Computed values

rev-vdW-DF2//r²SCAN+rVV10 gives the etch step (*O)SiCl3 + HCl(g) + H2O(g) → *OH + H2O(g) + SiCl4(g) (HCl breaking the last Si-O back bond, with H2O as the proton's relay; once the site has reacted with 2 HCl) on amorphous SiO2 with 4.1 OH per nm² (at the Si that starts bonded to O at 1.61, Cl at 2.01, Cl at 2.03 and Cl at 2.04 Å, whose 1.61 Å bond breaks, 1.45 nm² cell) (remark: r2SCAN+rVV10 missed its lab check on barriers; a proton is already shared or passed in the adsorbed state; one patch of a glass that a learned potential made; one site of one small amorphous model; the surface is metastable, as it has a lower form) an E$_{act}$ (adsorbed reactants → TS) of 1.23 eV and an overall activation energy (maximum energy rise from any state to any later state, desorption included) of 1.29 eV.

scalar-relativistic r²SCAN predicts that a pair of neutral Ar and As atoms in vacuum (unrestricted formalism, lowest electronic state obtained) has a net number of unpaired spins at a separation of 3 Å of 3, a net number of unpaired spins at a separation of 3.25 Å of 3 and a net number of unpaired spins at a separation of 3.5 Å of 3.

HSE06 predicts that a Cu atom occupying a Zr lattice site in monoclinic zirconium oxide (space group P2$_1$/c) has a shortest Cu–O bond length, q = -1 of 1.81 Å, a Cu dopant offset from the lattice site at q = -1 of 0.81 Å, a shortest Cu–O bond length, q = -2 of 1.90 Å, a Cu dopant offset from the lattice site at q = -2 of 0.69 Å, a shortest Cu–O bond length, q = -3 of 1.95 Å and a Cu dopant offset from the lattice site at q = -3 of 0.91 Å.

r²SCAN+rVV10 predicts that the reaction PH2* → PH* + H* (decomposition of an adsorbed fragment; the group's H moves to a surface Ge atom that is two bonds from its site, and its P atom bonds to a surface Ge atom that is two bonds from its site) at the two atoms of one dimer (Ge-PH2 and Ge-H) on otherwise clean Ge(001)-2×1 under −1.5% in-plane strain (2.48 nm² surface cell) (remark: not checked against measurements; a state with two lone dangling bonds may have a lower, spin-polarized form) has a Δ$_r$E of 0.41 eV.

r²SCAN-D4//ωB97X-D3(BJ) gives gas-phase negative ion formation via e⁻ + CH$_2$FCHF$_2$ → CHF$_2$CHF + H⁻ (parent molecule: 1,1,2-trifluoroethane) (remark: not checked against measurements) a thermochemical onset at 0 K of 3.36 eV.

RPBE//rev-vdW-DF2 gives (CH$_3$)$_3$CN on Si-terminated tetragonal MoSi$_2$(112) with 16.9 preadsorbed Si atoms/nm² (surface cell area 1.24 nm²) (remark: the same calculation in rev-vdW-DF2 missed its lab check on clean surfaces; the surface itself rearranges; the layer rearranges into a lower form than its reference) a formation energy relative to CH$_4$(g), NH$_3$(g) and H$_2$(g) of 3.19 eV and a ΔΔE_ads vs. clean surface (positive = weaker binding) of -0.40 eV.

r²SCAN+rVV10 predicts that zinc blende GaN with Lu on 33.3% of the cation sites (stress-free, one quasi-random Ga32Lu16N48 cell) (remark: not checked against measurements) has an energy relative to the wurtzite phase of 62.7 meV per formula unit.

r²SCAN predicts that glide on (111) with slip vector 1/2[1$\bar{1}$0] in cubic Pt$_3$Ti (space group Pm$\bar{3}$m) (interplanar spacing 2.26 Å at the slip plane) (remark: not checked against measurements) has an unstable SFE with out-of-plane relaxation only of 774 mJ/m², a fractional slip displacement at the energy maximum, relaxed only along the plane normal of 0.54, an ideal shear strength (atoms relaxed only normal to the slip plane) of 10.27 GPa and a GSFE at full slip (normal relaxation only) of 370 mJ/m².

LAK on r²SCAN geometries gives an In atom (neighbours O at 2.07, 2.08, 2.16 and 2.27 Å; H at 1.89 Å; nearest metal Ga at 2.95 Å; 1.89 Å from the defect) at interstitial H (charge -1; as H on metal; nearest metals In at 1.9 Å, In at 2.0 Å, Ga at 2.6 Å, In at 2.9 Å and Ga at 3.4 Å) in amorphous In-Ga oxide (In:Ga = 1:1) (remark: such values missed their lab check, which had only other elements; a learned potential made the glass; usually not the lowest form at this charge; includes a lasting rearrangement of the glass) a ¹¹⁵In NQCC (C_Q) of 208 MHz and an EFG tensor asymmetry of 0.89.

r²SCAN predicts that an H atom (neighbours Zn at 1.72 Å (which has 4 O), Zn at 2.02 Å (4 O), Zn at 2.02 Å (4 O); nearest O at 2.13 and 2.39 Å) with the most spin in its sphere at interstitial H (charge 0; as H on metal; nearest metals Zn at 1.7 Å, Zn at 2.0 Å, Zn at 2.0 Å, Zn at 2.7 Å and Zn at 3.1 Å) in amorphous InZnO_x (In/Zn = 1/3) (remark: a learned potential made the glass; the structure isn't a minimum in HSE06; this form is never the stable one in HSE06) has a l = 0 component of the spin population in the atom's PAW augmentation sphere of 0.182 electrons.

harmonic transition-state theory on rev-vdW-DF2 predicts that the decomposition of *CH$_2$C to *CH$_2$ and *C over PtSi(011) with Si termination (axis convention b < a < c) (remark: this method missed its lab check on barriers; the surface itself rearranges) has a log10 of the forward rate coefficient in s⁻¹ at 200 °C of -12.2, a log10 of the forward rate coefficient in s⁻¹ at 300 °C of -7.8 and a log10 of the forward rate coefficient in s⁻¹ at 400 °C of -4.7.

HSE06 on r²SCAN geometries predicts that an In atom (with a share of the trapped electrons; neighbours O at 2.17, 2.19, 2.20 and 2.39 Å; nearest metal In at 2.97 Å; 1.95 Å from the defect) at an O vacancy holding one H (charge -1; as H on metal; the missing O was bonded to 3 In and 1 Zn; nearest metals In at 1.7 Å, In at 2.0 Å, In at 2.3 Å, In at 3.5 Å and In at 3.9 Å) in amorphous InGaZnO_x (In/Ga/Zn molar ratio 10/1/1) (remark: such values missed their lab check, which had only other elements; a learned potential made the glass; it may ionize in a larger cell; metals trap two of the electrons, and in HSE06 such forms are almost never as stable as charge +1) has a ¹¹⁵In NQCC (C_Q) of -253 MHz and an EFG tensor asymmetry of 0.73.

harmonic transition-state theory on RPBE//rev-vdW-DF2 predicts that the reaction cyclo[CCCCHCH]* → CCHCHCC* on Al-terminated RuAl(100) has a log10 of the forward rate coefficient in s⁻¹ at 200 °C of -3.7, a log10 of the forward rate coefficient in s⁻¹ at 300 °C of -0.7, a log10 of the forward rate coefficient in s⁻¹ at 400 °C of 1.4 and a base-10 logarithm of the reverse reaction rate constant in s⁻¹ at 300 °C of 4.9.

r²SCAN+rVV10//rev-vdW-DF2 gives the reaction Rh(acac)(cod)(g) + 3/4 AlH3(N(CH3)3)(g) → Rh(s) + 3/4 AlH3(g) + CH2CO(g) + 23/4 C2H4(g) + 3/4 HCN(g) + CO(g) (acac: acetylacetonate, cod: 1,5-cyclooctadiene) (remark: this method missed its lab check, putting depositions too far uphill) a ΔE$_{el}$ for the reaction of 8.90 eV, a thermodynamic driving force as ΔG of reaction at 200 °C, each gas at 1 bar of 1.99 eV, a thermodynamic driving force as ΔG of reaction at 300 °C, each gas at 1 bar of 0.71 eV and a thermodynamic driving force as ΔG of reaction at 400 °C, each gas at 1 bar of -0.56 eV.

transition-state theory on r²SCAN+rVV10 gives the reaction Br* + H* → HBr(g) (recombinative desorption) at the two atoms of one dimer (Ge-Br and Ge-H) on H-terminated Si(001)-(2×1) except at the reaction site (2.36 nm² surface cell) (remark: this method missed its lab check on barriers; the products lie above the transition state; the saddle may be that of another motion) a log10[k(400 °C)/s⁻¹] of -1.1, a log10[k(600 °C)/s⁻¹] of 2.4, a log10[k(800 °C)/s⁻¹] of 4.7 and a log10[k(1000 °C)/s⁻¹] of 6.2.

LDA gives zinc blende Al0.67Sc0.33N with Zn on 6.25% of the cation sites and compensating vacancies on 2.08% of the N sites (stress-free, one quasi-random Al29Sc16Zn3N47 cell) (remark: not checked against measurements) an energy relative to the wurtzite phase of 109.9 meV per formula unit.

r²SCAN+rVV10 gives a supported In_5 cluster on Ru(0001) with a quarter-monolayer (2×2) adlayer of hcp-site O (adsorbed without reacting with the surface) (remark: this method missed its lab check; the slab's magnetism may be an artefact) an energy of the heaped or upright form less the flat-lying form of 0.75 eV.

r²SCAN+rVV10 gives a full inhibitor layer of 3-hexyne (bound by hexyne + H* → C6H11*) on Cu$_2$O(100) slab with 5.6 bridge-bonded OH per nm² (native Cu oxide model) (surface cell area 1.43 nm², 2.8 molecules nm⁻²) (remark: this method missed its lab check on layers' densities and losses; this layer may not form) a mean ΔE$_{rxn}$ per molecule of -1.78 eV and a re-adsorption reaction energy of the least strongly bound molecule of -1.79 eV.

rev-vdW-DF2 with spin-orbit coupling gives a stack of α-In2Se3-type Ga2Se3 (fourfold side up), α-In2Se3-type Ga2Se3 (fourfold side up) and α-In2Se3-type Ga2Se3 (fourfold side down) (bottom to top) in AcBbA BaCcB CaAbC stacking (sites labeled bottom to top, uppercase for anions and lowercase for cations) (remark: not checked against measurements; rough, as the gap is nearly or fully closed) a difference in mean electrostatic potential at the atomic sites (layer 2 minus layer 1, counted from the bottom) of 808.8 mV and a difference in mean electrostatic potential at the atomic sites (layer 3 minus layer 2, counted from the bottom) of -129.9 mV.

r²SCAN+rVV10 gives the reaction EtOH → OEt* + H* (by O-H scission, opening one of the surface's Si-Si bonds; EtOH = ethanol) on Si(100)-2×1:H, with a single H on every dimer atom (1.18 nm² supercell) (remark: not checked against measurements) a final-state energy with products adsorbed, relative to reactants at infinite separation of -0.92 eV.

r²SCAN gives an O atom (bonded to 2 In, 1 Ga and 1 Zn; 3.53 Å from the defect) at interstitial H (charge +1; as a hydroxyl; nearest metals Ga at 2.3 Å, Ga at 2.3 Å, Zn at 2.7 Å, In at 2.8 Å and Zn at 3.0 Å) in amorphous InGaZnO_x (In/Ga/Zn molar ratio 2/1/2) (remark: not checked against measurements; a learned potential made the glass; without the cell's charged background, about 0.2 eV higher per unit of positive charge; with the core hole its sign may differ) an initial-state ΔBE(O 1s) vs. the O mean in the defect-free film of 0.51 eV and an O 1s BE shift (initial state only, same atom, defective minus pristine) of 0.10 eV.

r²SCAN gives an In atom (bonded to 6 O; 3.38 Å from the defect) at interstitial H (charge -1; as H on metal; nearest metals In at 1.8 Å, Zn at 1.9 Å, Zn at 1.9 Å, Zn at 2.3 Å and Ga at 3.2 Å) in amorphous InGaZnO_x (In/Ga/Zn molar ratio 2/1/1) (remark: not checked against measurements; a learned potential made the glass; usually not the lowest form at this charge; without the cell's charged background, about 0.2 eV higher per unit of positive charge; with the core hole its sign may differ) an initial-state ΔBE(In 1s) vs. the In mean in the defect-free film of -0.02 eV and an In 1s BE shift (initial state only, same atom, defective minus pristine) of -0.11 eV.

r²SCAN on r²SCAN+rVV10 geometries gives an O atom (bonded to C, and to Ti of the surface) of intact adsorbed tBuCOOH on clean TiN(100) surface (surface coverage 0.86 nm⁻²) (remark: at best metastable, as a reacted form is lower) a ground-state Bader charge of O of -1.24 e.

r²SCAN+rVV10 predicts that Al_4 on clean tetragonal W$_2$N(001) (β-Mo$_2$N structure) (adsorbed without reacting with the surface) (remark: this method missed its lab check; the program warned about an electronic state; the slab's magnetism may be an artefact; the surface is metastable, as it has a lower form) has an energy of the heaped or upright form less the flat-lying form of 1.66 eV.

r²SCAN predicts that host Ga-O bond close to the interface of an amorphous Al$_2$O$_3$ film on amorphous InGaZnO$_4$ (2.3 Å into the amorphous InGaZnO4 from interface 1, total charge 0, reaction: among the atoms of Ga-O + H2, a step that breaks Ga-O, In-O, In-O, In-O, Zn-O, Zn-O, Zn-O, O-Al and H-H and forms In-O, In-O, Zn-O, Zn-H, Zn-O, O-H and O-Al) (remark: one path at one site in one model; a more direct path may be much lower; may include a change elsewhere in the stack; not checked against measurements) has an E$_{TS}$ − E(site⁰) − E(H$_2$, gas) of 1.49 eV.

B3LYP-D4/C-PCM with no outer waters predicts that [Ba(C$_2$H$_3$O$_2$)(H$_2$O)$_7$]⁺ in aqueous solution (distorted dodecahedral, singlet, ligand bound by 1 carboxyl O; ligand, in any protonation state: acetate) has a bond distance d(O–H) for the H with the most positive atomic charge of 0.969 Å, a zero-point energy of 556.4 kJ mol⁻¹ and a number of atoms coordinated to Ba of 8.

r²SCAN predicts that the 24 Zn atoms in amorphous InGaZnO$_4$ cooled from the melt at 270 K/ps (quenched structure 8, no defects) (remark: such values missed their lab check; a learned potential made the glass) has a mean abs(C_Q) of Zn-67 over all sites of 26.3 MHz, a site-averaged magnitude of the ⁶⁷Zn NMR quadrupolar coupling C_Q (19 sites with 4 O in the first coordination shell) of 26.4 MHz and a site-averaged magnitude of the ⁶⁷Zn NMR quadrupolar coupling C_Q (4 sites with 5 O in the first coordination shell) of 20.7 MHz.

RPBE + transition-state theory with r²SCAN vibrations gives tetragonal Al$_4$Ca (space group I4/mmm) (Al-rich by 0.2 at.%) (remark: the same calculation in r2SCAN missed its lab check on diffusion in compounds; a lower path may exist) an E$_a$(Al, ∥ c, 300 °C) for net transport, non-tracer of 0.91 eV, a log₁₀ of the c-axis Al diffusivity for net mass transport (not the tracer diffusivity) in cm²/s at 100 °C of -14.6, a log₁₀ of the c-axis Al diffusivity for net mass transport (not the tracer diffusivity) in cm²/s at 300 °C of -10.3 and a log₁₀ of the c-axis Al diffusivity for net mass transport (not the tracer diffusivity) in cm²/s at 400 °C of -9.1.

ωB97M-V/C-PCM//B3LYP-D4 gives the aqueous oxidation of the Si-H bond of Si(GeH3)2(OH)-H (a cluster model of SiGe) by peracetic acid (3 further explicit waters, etchant at 1 mol/L, an alternative to the lowest path found, one-step oxidation) (remark: this method missed its lab check; probably too high, as this functional overestimates saddles with a long O-O bond) a Δ‡G at 25 °C (greatest increase from the reactants or any preceding local minimum) of 131.5 kJ mol⁻¹.

B3LYP-D4/C-PCM with no outer waters predicts that TeO(C$_6$H$_4$O$_2$)(OH)$_3$⁻ (aq) (octahedral, singlet, ligand bound by 2 phenolic O; ligand, in any protonation state: catecholate) has a maximum harmonic frequency ω$_{max}$ of 3738 cm⁻¹.

r²SCAN+rVV10 gives palladium (110) surface, bare before adsorption, with 18.7 × 10¹⁴ Cl atoms/cm² adsorbed (0.86 nm² surface cell) (remark: a rebuilt layer, which a real surface needn't reach; its electronic state is in doubt; r2SCAN+rVV10's magnetism here may be an artefact) an initial mean Bader charge of surface Pd later bonded to 1 added Cl of 0.00 e, a post-modification mean Bader charge of surface Pd bound to 1 added Cl of 0.12 e, a mean d(Pd–Pd) of intact back bonds, pre-modification, surface Pd receiving 1 added Cl of 2.770 Å and a mean bond distance from surface Pd carrying 1 added Cl to its back-bonded Pd neighbours, intact bonds, after modification of 2.723 Å.

r²SCAN gives Ru impurity in cubic W (wolfram) (space group Pm$\bar{3}$n) (remark: this method missed its lab check) an equilibrium interstitial diffusion activation energy Q, measured from its lowest-energy site of 7.57 eV.